CrMnFeC (102) (#33) by DFT-r2SCAN => surface formation energy 2.29 J m-2
PdZnP2 (Pca21), (100) surface by DFT-r2SCAN => surface formation energy 0.76 J m-2
TiNbAsSe (011) (#26) by DFT-PBEsol => surface formation energy 1.19 J m-2
K2AsSe3 (110) (#12) by r2SCAN+rVV10 => surface formation energy 0.20 J m-2
MgNi6Ga (113) (#123) by DFT-PBEsol => surface formation energy 2.01 J m-2
Li2S (0001) (#164) by DFT-r2SCAN => surface formation energy 0.18 J m-2
Ti3Mn3N (311) (#227) by DFT-r2SCAN => surface formation energy 2.28 J m-2
Ba2AuBi (321) (#225) by r2SCAN+rVV10 => surface formation energy 0.63 J m-2